Simulation summary

When Sc2MoB6 [P6/mmm] is calculated with r2SCAN meta-GGA, the volume-normalised absorption cross-section of a small spherical particle in water over 400–700 nm is 15 μm²/μm³ and the volume-normalised absorption cross-section of a small spherical particle in water over 700–1350 nm is 5.2 μm²/μm³.

When Sc₅Mg₂Rh₂Ag intermetallic [#127] is calculated with r2SCAN meta-GGA, the volume-normalised absorption cross-section of a small spherical particle in water over 400–700 nm is 22 μm²/μm³ and the volume-normalised absorption cross-section of a small spherical particle in water over 700–1350 nm is 5.9 μm²/μm³.

We ran r2SCAN meta-GGA on Ag₄ZnGa intermetallic [#25] and found that its volume-normalised absorption cross-section of a small spherical particle in water over 400–700 nm is 17 μm²/μm³ and its volume-normalised absorption cross-section of a small spherical particle in water over 700–1350 nm is 2.5 μm²/μm³.

We ran r2SCAN meta-GGA on the lanthanum osmium silicide LaOsSi [#129] and found that its volume-normalised absorption cross-section of a small spherical particle in water over 400–700 nm is 13 μm²/μm³ and its volume-normalised absorption cross-section of a small spherical particle in water over 700–1350 nm is 7.4 μm²/μm³.

When ScNb₂Pd₉ intermetallic [#139] is calculated with r2SCAN meta-GGA, the volume-normalised absorption cross-section of a small spherical particle in water over 400–700 nm is 7.5 μm²/μm³ and the volume-normalised absorption cross-section of a small spherical particle in water over 700–1350 nm is 3.4 μm²/μm³.

When Ba3Au4 [Cmcm] is calculated with r2SCAN meta-GGA, the volume-normalised absorption cross-section of a small spherical particle in water over 400–700 nm is 30 μm²/μm³ and the volume-normalised absorption cross-section of a small spherical particle in water over 700–1350 nm is 8.0 μm²/μm³.

We ran r2SCAN meta-GGA on Ba₃PtIn₃Sn₂ intermetallic [#189] and found that its volume-normalised absorption cross-section of a small spherical particle in water over 400–700 nm is 17 μm²/μm³ and its volume-normalised absorption cross-section of a small spherical particle in water over 700–1350 nm is 4.6 μm²/μm³.

When Y₃Ni₇Cu₂ intermetallic [#166] is calculated with r2SCAN meta-GGA, the volume-normalised absorption cross-section of a small spherical particle in water over 400–700 nm is 17 μm²/μm³ and the volume-normalised absorption cross-section of a small spherical particle in water over 700–1350 nm is 4.0 μm²/μm³.

We ran r2SCAN meta-GGA on Ni₆Zn₅Sn intermetallic [#65] and found that its volume-normalised absorption cross-section of a small spherical particle in water over 400–700 nm is 23 μm²/μm³ and its volume-normalised absorption cross-section of a small spherical particle in water over 700–1350 nm is 6.0 μm²/μm³.

We ran r2SCAN meta-GGA on Pt₂RhAl intermetallic [#69] and found that its volume-normalised absorption cross-section of a small spherical particle in water over 400–700 nm is 11 μm²/μm³ and its volume-normalised absorption cross-section of a small spherical particle in water over 700–1350 nm is 4.2 μm²/μm³.

We ran r2SCAN meta-GGA on BaAu₄Al intermetallic [#12] and found that its volume-normalised absorption cross-section of a small spherical particle in water over 400–700 nm is 22 μm²/μm³ and its volume-normalised absorption cross-section of a small spherical particle in water over 700–1350 nm is 5.3 μm²/μm³.

We ran r2SCAN meta-GGA on Pd₃Pt₂In intermetallic [#11] and found that its volume-normalised absorption cross-section of a small spherical particle in water over 400–700 nm is 17 μm²/μm³ and its volume-normalised absorption cross-section of a small spherical particle in water over 700–1350 nm is 3.8 μm²/μm³.